Calculations on ZnReB₄C₁₆N₁₆ (P3̄m1) with r2SCAN+rVV10 (remark: the magnetic order is undecided) yield a net magnetic moment μ of 0.03 Bohr magnetons per atom.

Calculations on ScGa3N4 (Cm) with HSE06 yield a net magnetic moment μ of 0.00 Bohr magnetons per atom.

With r2SCAN+rVV10, we obtain for Ac₂PtTe (P6₃/mmc) a net magnetic moment μ of 0.00 Bohr magnetons per atom.

With HSE06, we obtain for Na2ZnSnS4 (Pmn21) a net magnetic moment μ of 0.00 Bohr magnetons per atom.

With r2SCAN+rVV10, we obtain for CaNi3AgB (P6/mmm) a net magnetic moment μ of 0.00 Bohr magnetons per atom.

With r2SCAN, we obtain for Re2FeSn (F-43m) a net magnetic moment μ of 0.72 Bohr magnetons per atom.

With r2SCAN, we obtain for KMg₅Sn₂ (R3̄m) a net magnetic moment μ of 0.00 Bohr magnetons per atom.

With r2SCAN, we obtain for Ba2Ge5Si3O18 (P-6) a net magnetic moment μ of 0.00 Bohr magnetons per atom.

With HSE06+D3, we obtain for BiAlSe3 (P21/c) a net magnetic moment μ of 0.00 Bohr magnetons per atom.

With r2SCAN, we obtain for Y2AlGe3 (Pnma) a net magnetic moment μ of 0.00 Bohr magnetons per atom.

Calculations on MgIrB (P6₂22) with r2SCAN+rVV10 yield a net magnetic moment μ of 0.00 Bohr magnetons per atom.

Calculations on double perovskite Ca₂NiWO₆ with r2SCAN yield a net magnetic moment μ of 0.00 Bohr magnetons per atom.

With r2SCAN, we obtain for Ga2Te3 (Cc) a net magnetic moment μ of 0.00 Bohr magnetons per atom.

With r2SCAN+D4, we obtain for ZnN₂H₄Te (P2₁) a net magnetic moment μ of 0.00 Bohr magnetons per atom.

With r2SCAN, we obtain for monoclinic holmium(III) oxide (remark: 4f moments left out) a net magnetic moment μ of 0.00 Bohr magnetons per atom.

Calculations on HgMnCl₄ (R3̄m) with r2SCAN+rVV10 (remark: the magnetic order is undecided) yield a net magnetic moment μ of 0.83 Bohr magnetons per atom.